Relaxed structures from a DFT study of a free-standing (110) film of 10 cation layers cut from rock salt (Fm-3m) GaN; 2×2 cell, with 5 H2O taken up on each face per 50 Å² cell

They can include metastable forms, forms that only their symmetry keeps from distorting, and reference structures, such as a clean host or a free molecule. Many lattices were held, and may come from another functional. Learned potentials proposed many of the starting structures, and made any amorphous part.

A film (40 Ga, 20 H, 40 N and 10 O atoms), relaxed in r2SCAN+rVV10:
110
Lattice="5.9648 0 0 0 8.4355 0 0 0 34.9" pbc="T T F"
H 5.634 0.717 6.987
H 4.565 7.953 7.243
N 5.317 0.044 7.677
H 2.814 1.794 8.178
H 0.315 6.984 8.555
H 3.146 5.583 8.732
H 0.39 5.334 8.8
H 3.139 7.219 8.793
N 3.246 1.995 9.077
H 3.48 2.987 9.053
Ga 4.94 0.965 9.29
N 0.342 6.239 9.258
N 3.231 6.38 9.355
O 0.292 2.185 9.563
H 5.05 3.754 10.113
Ga 1.842 1.842 10.472
Ga 4.818 6.286 10.516
Ga 1.733 6.335 10.654
O 4.636 8.294 10.796
N 4.768 4.357 10.887
O 1.648 8.363 10.892
O 1.774 4.384 10.976
H 5.606 2.238 11.46
Ga 3.29 3.947 12.033
N 2.84 2.051 12.145
Ga 0.244 4.336 12.201
N 0.105 6.402 12.219
O 3.033 6.473 12.245
Ga 3.109 0.059 12.262
Ga 0.106 8.414 12.274
N 5.899 1.984 12.402
Ga 1.538 2.137 13.679
N 4.378 4.261 13.686
Ga 4.544 6.307 13.717
N 4.488 8.373 13.724
Ga 4.533 2.11 13.778
N 1.404 4.248 13.787
Ga 1.541 6.338 13.75
N 1.542 8.415 13.76
N 3.05 2.114 15.15
N 0.051 2.095 15.225
Ga 0.032 4.22 15.232
Ga 2.998 4.23 15.17
N 0.007 6.338 15.241
N 2.992 6.321 15.208
Ga 0.054 8.433 15.223
Ga 3.016 8.428 15.211
N 1.529 0.014 16.707
N 4.504 0.007 16.713
Ga 1.524 2.109 16.701
Ga 4.512 2.109 16.71
N 1.568 4.2 16.713
N 4.552 4.214 16.695
Ga 1.531 6.324 16.706
Ga 4.507 6.329 16.703
Ga 3.015 0 18.189
N 0.029 2.098 18.209
N 3.022 2.099 18.161
Ga 0.036 4.217 18.199
Ga 3.021 4.22 18.18
N 0.079 6.337 18.208
N 3.057 6.34 18.173
Ga 0.038 8.434 18.188
N 1.551 0.016 19.682
Ga 1.543 2.112 19.67
Ga 4.513 2.118 19.684
N 1.499 4.206 19.665
N 4.483 4.223 19.673
Ga 1.524 6.325 19.666
Ga 4.492 6.314 19.722
N 4.544 8.429 19.736
Ga 0.057 0.002 21.122
N 3.034 2.132 21.123
Ga 3.031 4.209 21.141
N 2.901 6.295 21.105
N 0.016 2.172 21.183
Ga 0.074 4.238 21.182
N 5.873 6.281 21.209
Ga 3.029 8.41 21.208
N 1.427 0.117 22.498
Ga 1.597 2.131 22.619
Ga 4.602 2.052 22.637
O 4.522 4.077 22.642
N 4.333 0.058 22.738
N 1.601 4.144 22.683
Ga 1.731 6.22 22.691
Ga 4.777 6.594 22.857
H 1.124 8.316 23.442
O 3.26 6.169 23.918
O 3.14 2.178 23.996
N 0.29 6.188 24.007
O 0.163 2.25 24.099
Ga 3.214 4.214 24.233
Ga 3.33 0.258 24.414
Ga 0.343 4.261 24.38
H 0.57 6.792 24.781
O 1.783 8.362 25.335
N 4.715 4.165 25.531
Ga 0.465 1.145 25.606
N 1.831 4.307 25.639
N 4.735 0.113 25.811
H 4.97 7.557 25.841
H 4.619 3.325 26.091
H 1.88 5.213 26.097
H 4.627 4.96 26.155
H 1.805 3.562 26.342
H 4.297 0.316 26.707
N 0.837 2.069 27.218
H 0.086 2.601 27.645
H 1.147 1.397 27.913

A film (40 Ga, 20 H, 40 N and 10 O atoms), relaxed in r2SCAN+rVV10:
110
Lattice="5.9648 0 0 0 8.4355 0 0 0 34.9" pbc="T T F"
H 3.361 0.712 6.989
H 4.44 7.957 7.244
N 3.684 0.041 7.678
H 0.22 1.795 8.187
H 2.718 6.981 8.553
H 5.852 5.584 8.738
H 2.64 5.33 8.799
H 5.86 7.219 8.802
N 5.749 1.997 9.084
H 5.513 2.988 9.057
Ga 4.055 0.965 9.291
N 2.689 6.236 9.257
N 5.766 6.379 9.362
O 2.735 2.182 9.56
H 3.952 3.752 10.117
Ga 1.188 1.848 10.48
Ga 4.175 6.283 10.517
Ga 1.302 6.331 10.658
O 4.358 8.294 10.799
N 4.231 4.355 10.891
O 1.378 8.364 10.895
O 1.26 4.378 10.978
H 3.391 2.233 11.456
Ga 5.71 3.951 12.042
N 0.185 2.051 12.155
Ga 2.79 4.33 12.206
N 2.923 6.401 12.214
Ga 5.883 0.057 12.261
O 5.963 6.468 12.254
Ga 2.92 8.413 12.274
N 3.092 1.986 12.398
Ga 1.49 2.136 13.683
N 4.604 4.261 13.689
Ga 4.445 6.306 13.719
N 4.504 8.373 13.724
Ga 4.46 2.107 13.775
N 1.612 4.248 13.786
Ga 1.487 6.336 13.753
N 1.484 8.413 13.763
N 2.975 2.094 15.217
N 5.942 2.116 15.16
Ga 0.023 4.23 15.175
Ga 2.991 4.219 15.231
N 0.021 6.319 15.22
N 3.005 6.337 15.231
Ga 0.01 8.427 15.212
Ga 2.972 8.432 15.224
N 1.487 0.014 16.709
N 4.481 0.005 16.713
Ga 1.503 2.109 16.702
Ga 4.48 2.109 16.711
N 1.477 4.2 16.717
N 4.456 4.214 16.696
Ga 1.494 6.323 16.707
Ga 4.477 6.328 16.706
Ga 2.979 -0.001 18.195
N 0.001 2.103 18.184
N 2.995 2.094 18.188
Ga 0.004 4.215 18.191
Ga 2.988 4.22 18.19
N 0.026 6.33 18.202
N 3.004 6.344 18.181
Ga 0.002 8.434 18.186
N 1.507 0.014 19.68
Ga 1.51 2.111 19.673
Ga 4.472 2.117 19.685
N 1.476 4.207 19.667
N 4.46 4.224 19.677
Ga 1.49 6.325 19.667
Ga 4.458 6.313 19.722
N 4.506 8.428 19.737
Ga 0.022 0.001 21.122
N 2.998 2.13 21.134
Ga 2.995 4.208 21.144
N 2.869 6.296 21.112
N 5.942 2.17 21.173
Ga 0.036 4.237 21.179
N 5.842 6.283 21.209
Ga 2.992 8.408 21.214
N 1.389 0.122 22.499
Ga 1.562 2.13 22.623
Ga 4.564 2.05 22.636
O 4.484 4.075 22.644
N 4.297 0.057 22.743
N 1.56 4.142 22.684
Ga 1.693 6.214 22.693
Ga 4.738 6.592 22.856
H 1.091 8.31 23.441
O 3.223 6.165 23.92
O 3.103 2.179 24.002
N 0.252 6.187 24.007
O 0.124 2.249 24.098
Ga 3.18 4.212 24.238
Ga 3.294 0.26 24.418
Ga 0.307 4.26 24.381
H 0.531 6.791 24.781
O 1.746 8.36 25.336
N 4.681 4.164 25.535
Ga 0.428 1.143 25.606
N 1.794 4.307 25.641
N 4.698 0.112 25.815
H 4.932 7.556 25.843
H 4.586 3.324 26.096
H 1.842 5.212 26.099
H 4.594 4.959 26.16
H 1.767 3.561 26.344
H 4.262 0.315 26.712
N 0.8 2.067 27.218
H 0.048 2.595 27.648
H 1.114 1.395 27.911

A film (40 Ga, 20 H, 40 N and 10 O atoms), relaxed in r2SCAN+rVV10:
110
Lattice="5.9648 0 0 0 8.4355 0 0 0 35" pbc="T T F"
H 2.637 0.717 6.981
H 1.567 7.955 7.244
N 2.32 0.045 7.673
H 5.783 1.797 8.188
H 3.288 6.985 8.549
H 0.146 5.59 8.735
H 3.363 5.335 8.793
H 0.137 7.225 8.805
N 0.256 2.001 9.083
H 0.493 2.992 9.052
Ga 1.951 0.968 9.287
N 3.314 6.239 9.252
N 0.234 6.383 9.362
O 3.27 2.186 9.556
H 2.056 3.756 10.111
Ga 4.816 1.859 10.48
Ga 1.828 6.286 10.512
Ga 4.697 6.332 10.66
O 1.651 8.296 10.793
N 1.776 4.359 10.885
O 4.628 8.37 10.896
O 4.747 4.375 10.973
H 2.609 2.229 11.448
Ga 0.299 3.954 12.037
N 5.823 2.054 12.155
Ga 3.218 4.324 12.201
N 3.093 6.402 12.206
O 0.048 6.468 12.249
Ga 0.127 0.059 12.252
Ga 3.087 8.416 12.272
N 2.916 1.995 12.391
Ga 4.519 2.137 13.684
N 1.4 4.265 13.682
Ga 1.564 6.308 13.708
Ga 4.521 6.336 13.75
N 1.506 8.374 13.706
Ga 1.547 2.108 13.767
N 4.393 4.251 13.785
N 4.524 8.414 13.767
N 0.071 2.116 15.155
N 3.043 2.095 15.208
Ga 0.02 4.232 15.17
Ga 3.015 4.221 15.224
N 0.009 6.323 15.219
N 2.99 6.339 15.224
Ga 0.038 8.428 15.205
Ga 3.034 8.433 15.22
N 1.521 0.012 16.682
N 4.514 0.011 16.728
Ga 1.529 2.111 16.702
Ga 4.506 2.11 16.702
N 1.57 4.21 16.683
N 4.549 4.206 16.718
Ga 1.528 6.328 16.69
Ga 4.513 6.325 16.71
Ga 0.039 0 18.178
Ga 3.017 0 18.188
N 0.031 2.102 18.176
N 3.02 2.097 18.181
Ga 0.034 4.215 18.187
Ga 3.025 4.221 18.184
N 0.081 6.332 18.198
N 3.062 6.344 18.176
N 1.5 4.206 19.649
N 1.547 0.015 19.665
Ga 1.546 2.112 19.667
Ga 4.509 2.116 19.68
N 4.488 4.224 19.682
Ga 1.526 6.323 19.654
Ga 4.49 6.315 19.726
N 4.543 8.431 19.738
Ga 0.071 0 21.103
N 3.033 2.129 21.129
Ga 3.036 4.204 21.137
N 2.89 6.296 21.096
N 0.015 2.167 21.161
Ga 0.074 4.241 21.175
N 5.866 6.29 21.212
Ga 3.036 8.405 21.209
N 1.427 0.129 22.495
Ga 4.607 2.042 22.627
Ga 1.599 2.132 22.616
O 4.521 4.07 22.632
N 1.585 4.142 22.668
Ga 1.757 6.205 22.691
N 4.321 0.058 22.751
Ga 4.812 6.615 22.878
H 1.106 8.313 23.428
O 3.285 6.153 23.915
O 3.146 2.193 23.994
N 0.337 6.194 24.019
O 0.151 2.246 24.082
Ga 3.282 4.209 24.232
Ga 3.299 0.28 24.418
Ga 0.368 4.251 24.367
H 0.622 6.801 24.79
O 1.758 8.431 25.365
N 4.761 4.214 25.534
Ga 0.364 1.138 25.608
N 1.873 4.228 25.629
H 4.926 7.457 25.724
N 4.706 0.013 25.778
H 4.699 5.068 26.081
H 2.032 3.426 26.228
H 4.79 3.432 26.192
H 1.934 5.075 26.186
H 4.283 0.176 26.688
N 0.094 2.086 27.229
H 0.687 2.874 27.455
H 0.157 1.451 28.019

A film (40 Ga, 20 H, 40 N and 10 O atoms), relaxed in r2SCAN+rVV10:
110
Lattice="5.9648 0 0 0 8.4355 0 0 0 35.3" pbc="T T F"
H 3.381 4.331 7.01
H 1.891 3.993 7.554
N 2.845 4.167 7.855
H 2.836 5.042 8.392
H 5.964 1.362 8.906
H 0.017 5.677 8.922
H 3.007 2.703 8.994
H 5.955 2.991 9.103
H 0.064 7.31 9.096
H 2.943 7.446 9.387
O 2.993 1.955 9.635
N 5.959 2.105 9.598
N 0.018 6.431 9.601
O 2.975 6.506 9.617
H 4.277 4.117 10.068
Ga 4.464 1.936 10.938
Ga 1.502 2.015 10.906
Ga 1.486 6.312 10.945
Ga 4.478 6.354 10.942
O 1.47 0.001 11.145
O 1.471 4.253 11.08
N 4.427 4.335 11.051
O 4.476 8.407 11.156
N 2.968 2.075 12.374
N 5.953 2.09 12.407
Ga 2.96 4.192 12.384
Ga 5.948 4.186 12.373
N 2.938 6.363 12.423
N 5.962 6.345 12.455
Ga 0.005 8.412 12.493
Ga 2.956 8.41 12.488
Ga 1.477 2.107 13.93
Ga 4.468 2.11 13.925
N 1.491 4.191 13.914
N 4.468 4.207 13.89
Ga 1.479 6.301 13.928
Ga 4.465 6.303 13.923
N 1.477 0.019 13.973
N 4.461 0.003 13.959
N 2.978 2.114 15.404
N 5.95 2.116 15.419
Ga 2.971 4.21 15.403
Ga 5.956 4.211 15.404
N 2.976 6.31 15.403
N 5.959 6.309 15.421
Ga 2.973 8.429 15.43
Ga 5.954 8.428 15.433
Ga 1.48 2.107 16.902
Ga 4.463 2.108 16.901
N 1.479 4.212 16.91
N 4.461 4.215 16.905
Ga 1.481 6.317 16.911
Ga 4.463 6.316 16.911
N 1.481 8.43 16.912
N 4.463 8.427 16.915
N 2.973 2.101 18.383
N 5.954 2.098 18.391
Ga 2.971 4.217 18.391
Ga 5.956 4.217 18.394
N 2.97 6.323 18.39
N 5.952 6.326 18.407
Ga 2.97 8.425 18.401
Ga 5.953 8.424 18.403
Ga 1.478 2.103 19.871
Ga 4.464 2.104 19.874
N 1.477 4.224 19.882
N 4.468 4.221 19.891
Ga 1.481 6.318 19.9
Ga 4.461 6.317 19.899
N 1.483 8.419 19.891
N 4.464 8.421 19.902
N 2.966 2.128 21.328
N 5.95 2.113 21.346
Ga 2.966 4.216 21.37
Ga 5.957 4.218 21.375
N 2.98 6.299 21.387
N 5.957 6.314 21.416
Ga 2.968 8.41 21.378
Ga 5.955 8.411 21.384
Ga 1.493 2.085 22.81
Ga 4.445 2.084 22.815
N 1.487 0.018 22.852
N 4.427 0.037 22.881
N 1.477 4.199 22.896
N 4.455 4.184 22.927
Ga 1.47 6.294 22.931
Ga 4.449 6.299 22.92
O 5.963 2.081 24.148
O 2.958 2.11 24.157
O 2.96 6.361 24.221
N 5.915 6.443 24.254
Ga 0.002 0.029 24.363
Ga 5.951 4.046 24.364
Ga 2.989 4.124 24.396
Ga 2.974 8.421 24.358
H 5.765 6.227 25.236
N 1.506 0.102 25.705
O 4.463 0.18 25.686
O 4.48 4.064 25.667
N 1.481 4.213 25.705
H 4.43 1.12 25.916
H 1.552 0.98 26.212
H 1.477 5.096 26.204
H 4.496 4.813 26.307
H 1.486 3.467 26.394
H 1.505 7.782 26.381
H 4.331 7.154 26.913
N 4.343 6.278 27.449
H 3.391 6.104 27.755
H 4.885 6.441 28.29

A film (40 Ga, 20 H, 40 N and 10 O atoms), relaxed in r2SCAN+rVV10:
110
Lattice="5.9648 0 0 0 8.4355 0 0 0 35.2" pbc="T T F"
H 0.564 0.008 6.989
H 4.926 0.143 7.204
N 5.814 0.146 7.694
H 5.83 7.761 8.313
H 0.009 1.486 8.902
H 2.982 2.827 8.909
H 3.004 5.645 8.894
H 3.028 1.192 8.987
H 3.007 7.285 9.008
H 5.867 5.43 9.203
N 2.996 2.038 9.547
O 5.92 6.331 9.545
N 2.979 6.424 9.544
O 0.041 2.189 9.598
H 1.369 4.064 10.04
Ga 1.493 1.95 10.894
Ga 4.502 2.112 10.85
Ga 1.481 6.356 10.888
Ga 4.454 6.389 10.897
O 4.455 4.218 11.046
N 1.473 4.322 11.018
O 4.465 0.003 11.079
O 1.484 8.402 11.084
N 5.954 2.081 12.334
Ga 2.975 4.204 12.336
Ga 5.953 4.214 12.337
N 2.97 2.081 12.363
N 2.993 6.359 12.397
N 5.931 6.368 12.354
Ga 2.992 8.431 12.431
Ga 5.942 8.429 12.424
N 1.49 4.224 13.841
N 1.482 0.002 13.902
N 4.467 0.019 13.921
Ga 1.49 2.118 13.872
Ga 4.467 2.112 13.876
N 4.475 4.203 13.867
Ga 1.49 6.321 13.874
Ga 4.465 6.317 13.877
Ga 2.976 0.001 15.378
Ga 5.961 0.001 15.376
N 0.003 2.121 15.354
N 2.975 2.121 15.364
Ga 2.979 4.219 15.354
Ga 5.96 4.218 15.352
N 2.98 6.319 15.368
N 5.959 6.317 15.353
Ga 1.488 2.115 16.849
N 1.487 4.221 16.846
N 4.471 0.003 16.867
Ga 4.469 2.114 16.851
N 4.468 4.217 16.864
Ga 1.488 6.322 16.858
Ga 4.468 6.323 16.86
N 1.486 8.434 16.858
N 2.979 2.107 18.338
N 5.962 2.112 18.336
Ga 2.979 4.223 18.341
Ga 5.962 4.223 18.34
N 2.979 6.329 18.344
N 5.959 6.325 18.345
Ga 2.978 8.432 18.349
Ga 5.961 8.431 18.35
Ga 1.486 2.109 19.821
Ga 4.47 2.109 19.824
N 1.489 4.229 19.827
Ga 1.489 6.327 19.845
Ga 4.469 6.328 19.848
N 1.484 8.424 19.834
N 4.478 8.425 19.848
N 4.469 4.228 19.851
N 2.976 2.091 21.28
N 5.957 2.108 21.295
Ga 2.974 4.229 21.322
Ga 5.963 4.225 21.326
N 2.984 6.344 21.336
Ga 0 8.429 21.327
Ga 2.976 8.434 21.323
N 5.963 6.323 21.355
N 1.478 0.03 22.836
Ga 1.501 2.115 22.768
Ga 4.45 2.117 22.776
N 1.502 4.188 22.8
N 4.44 4.178 22.847
N 4.463 0.031 22.866
Ga 1.484 6.343 22.863
Ga 4.461 6.332 22.862
O 2.974 2.108 24.121
O 5.958 2.145 24.114
N 5.946 6.223 24.179
O 2.963 6.33 24.155
Ga 3.011 -0.001 24.35
Ga 0.002 0.162 24.305
Ga 2.963 4.158 24.303
Ga 5.954 4.191 24.311
H 5.841 6.484 25.156
O 4.516 8.357 25.602
N 1.504 0.074 25.652
N 1.488 4.126 25.654
O 4.429 4.215 25.656
H 4.376 5.116 25.999
H 1.536 0.921 26.212
H 1.516 3.267 26.194
H 4.485 0.624 26.299
H 1.512 4.908 26.3
H 1.49 7.721 26.291
H 4.344 2.785 26.89
N 4.332 1.964 27.508
H 3.446 1.966 28.002
H 5.049 2.102 28.211

A film (40 Ga, 20 H, 40 N and 10 O atoms), relaxed in r2SCAN+rVV10:
110
Lattice="5.9648 0 0 0 8.4355 0 0 0 35.4" pbc="T T F"
H 1.027 3.435 7.007
H 2.036 4.676 7.263
N 1.477 3.975 7.739
H 2.121 3.333 8.214
H 5.918 2.679 8.963
H 3.003 7.041 8.961
H 0.072 5.626 9.104
H 5.874 1.04 9.233
H 3.017 5.414 9.186
H 2.974 1.112 9.347
O 2.943 2.031 9.638
N 5.913 1.955 9.674
N 2.992 6.308 9.663
O 0.019 6.418 9.656
H 1.403 4.268 10.102
Ga 1.454 2.078 11.001
Ga 4.439 2.134 10.98
Ga 4.489 6.407 10.964
Ga 1.489 6.453 10.998
N 1.462 4.127 11.108
O 4.455 4.182 11.141
O 1.49 0.003 11.196
O 4.451 8.418 11.183
N 2.995 2.076 12.449
Ga 2.967 4.239 12.432
Ga 5.945 4.234 12.438
N 5.942 6.352 12.419
Ga 2.985 0.011 12.529
Ga 5.937 0.015 12.526
N 5.94 2.066 12.512
N 2.97 6.34 12.477
N 1.483 4.22 13.935
Ga 1.471 2.121 13.975
Ga 4.463 2.119 13.974
N 4.47 4.231 13.971
Ga 1.491 6.321 13.982
Ga 4.458 6.322 13.983
N 1.481 8.425 14.009
N 4.461 8.414 14.018
N 2.97 2.12 15.442
N 5.952 2.117 15.474
Ga 2.972 4.218 15.454
Ga 5.954 4.219 15.455
N 2.972 6.311 15.477
N 5.963 6.314 15.455
Ga 2.973 8.434 15.478
Ga 5.955 8.433 15.477
N 1.479 4.212 16.945
N 1.484 0.002 16.969
N 4.464 0 16.957
Ga 1.479 2.111 16.953
Ga 4.466 2.111 16.953
N 4.463 4.214 16.97
Ga 1.485 6.321 16.961
Ga 4.463 6.322 16.962
N 2.974 2.107 18.433
N 5.957 2.103 18.449
Ga 2.973 4.22 18.441
Ga 5.957 4.22 18.443
N 2.972 6.326 18.447
N 5.955 6.33 18.445
Ga 2.976 8.43 18.45
Ga 5.953 8.43 18.451
Ga 1.48 2.107 19.925
Ga 4.467 2.108 19.926
N 1.482 4.23 19.921
Ga 1.484 6.324 19.949
Ga 4.461 6.322 19.949
N 4.461 8.423 19.931
N 4.473 4.228 19.954
N 1.479 8.421 19.96
N 2.971 2.128 21.379
N 5.956 2.115 21.4
Ga 0.001 4.22 21.422
Ga 2.968 4.218 21.42
N 2.979 6.309 21.44
Ga 2.973 8.421 21.429
Ga 5.945 8.42 21.429
N 5.958 6.321 21.462
N 4.45 0.04 22.891
Ga 1.494 2.093 22.873
Ga 4.448 2.09 22.876
N 1.479 4.2 22.924
N 1.506 0.029 22.953
N 4.453 4.188 22.988
Ga 1.479 6.301 22.971
Ga 4.454 6.306 22.966
O 0.001 2.1 24.211
O 2.961 2.123 24.218
O 2.966 6.357 24.266
N 5.938 6.418 24.291
Ga 5.928 0.028 24.403
Ga 3.001 4.134 24.44
Ga 5.964 4.082 24.406
Ga 2.949 8.407 24.422
H 5.878 6.267 25.296
N 4.422 0.149 25.73
O 4.496 4.121 25.748
N 1.503 4.233 25.739
O 1.453 0.074 25.765
H 1.484 0.994 26.057
H 4.382 1.063 26.173
H 1.527 5.128 26.215
H 4.55 4.912 26.302
H 1.514 3.501 26.442
H 4.425 7.86 26.439
H 0.633 7.208 27.186
N 5.957 6.567 27.664
H 0.552 5.87 28.144
H 5.504 7.109 28.393
